Calculated properties

| formula | symmetry | method | magnetic moment per atom [μB/atom] |
|---|---|---|---|
| Hg3Au2S4 | I222, No. 23 | r²SCAN | 0.00 |